Q: What does optB86b-vdW on r2SCAN geometries give for Cr migration by the interstitial mechanism in NiSi [Pnma] (axes b < a < c)?
A: The m_Cr at the TS is 1.80 μ_B.

Task: estimate the RPBE on r2SCAN geometries result for a chromium substitutional on niobium in hexagonal NbSi₂ (niobium disilicide) [No. 180].
Answer: magnetic moment on the Cr atom 0.65 μ_B

Task: estimate the RPBE on r2SCAN geometries result for vacancy-assisted chromium migration in hexagonal TaB₂ (tantalum diboride) [No. 191] (replacing tantalum, with a tantalum-site vacancy as its partner).
Answer: m_Cr at the TS 0.98 μ_B

Q: What does optB86b-vdW on r2SCAN geometries give for diffusion of interstitial chromium in cubic Ni₃Si (trinickel silicide) [No. 221]?
A: The m_Cr at the TS is 0.8 μ_B.